{"formula": "In5GaN2Bi4", "sg": "C2, no. 5", "xc": "PET-OMat-S (machine-learned potential)", "remark": "without LO-TO splitting", "ω_max(Γ) [cm-1]": 489}
{"formula": "RbK2LaBr6", "sg": "R3, no. 146", "case": "-1% biaxial strain in the (0001) plane", "xc": "r2SCAN meta-GGA", "low-frequency dielectric constant": 5.2}
{"formula": "RuPtNiSi3", "sg": "R3m, no. 160", "xc": "GGA-PBEsol", "calculated E_gap [eV]": 0.00}
{"formula": "Co4Al3Sn", "sg": "P4/mmm, no. 123", "xc": "HSE06 hybrid DFT", "remark": "without LO-TO splitting", "ω_max(Γ) [cm-1]": 434}
{"formula": "MgTiZn2", "sg": "Fm-3m, no. 225", "xc": "GGA-PBEsol", "heat of formation [eV/atom]": -0.11}
{"formula": "HfNbCN", "sg": "I4_1md, no. 109", "xc": "r2SCAN meta-GGA", "heat of formation [eV/atom]": -1.26}
{"formula": "Sb2Se2Te", "sg": "R3m, no. 160", "case": "-1.2% uniaxial strain along [1-100]", "xc": "HSE06+D3(BJ)", "calculated minimum direct band gap [eV]": 0.456, "energy relative to the unstrained structure [meV atom⁻¹]": 0.818, "σ (uniaxial, tension positive) [GPa]": -0.934}
{"formula": "FeNi5", "sg": "Cmmm, no. 65", "case": "on the lattice of PdNi5", "xc": "r2SCAN meta-GGA", "electronic density of states near the Fermi level (within about 0.2 eV) [states/eV per atom]": 0.707, "spin polarization around the Fermi energy [%]": -56.27, "largest local spin magnetic moment μ_spin [Bohr magnetons]": 3.234}
{"formula": "BeZn3Te4", "sg": "I-42m", "case": "-2% biaxial strain in the (001) plane", "xc": "GGA-PBEsol", "low-frequency dielectric constant": 10.7}
{"formula": "SrSc2TiO6", "sg": "P-3m1, no. 164", "xc": "PET-OMAD-S (machine-learned potential)", "lowest ω_opt(Γ) (< 0 if imaginary) [cm-1]": -190.3}
{"formula": "GeSiO4", "sg": "Cmmm, no. 65", "case": "+1.6% biaxial strain in the (010) plane, other dimensions held", "xc": "GGA-PBEsol", "calculated E_gap [eV]": 2.61}
{"formula": "BaZnOS", "sg": "P63mc", "xc": "MACE-MPA-0+D3(BJ) (machine-learned potential)", "heat of formation [eV/atom]": -1.90}
{"formula": "BaSr2CaTe4", "sg": "P2/m, no. 10", "case": "-0.5% biaxial strain in the (100) plane", "xc": "rev-vdW-DF2", "calculated minimum direct band gap [eV]": 1.534}
{"formula": "CoSi2", "sg": "I4/mcm", "xc": "TM", "heat of formation [eV/atom]": -0.51, "lab value": "CoSi2 (CaF2 type, Fm-3m): formation enthalpy -23.6 kcal/mol (298 K)"}
{"formula": "LiLa2AuO2Se2", "sg": "P-4m2, no. 115", "case": "+0.8% biaxial strain in the (001) plane", "xc": "r2SCAN meta-GGA", "cell length a [Å]": 4.157, "c-axis length [Å]": 9.028, "mass density [g/cc]": 7.149, "mean nearest-neighbor separation [Å]": 2.530, "shortest Li–neighbor distance in the first coordination shell [Å]": 2.663, "maximum first-shell bond length around lithium [Å]": 2.939}
{"formula": "Ca2MgTe3", "sg": "P-3m1, no. 164", "xc": "evGW0@r²SCAN", "calculated minimum direct band gap [eV]": 4.064}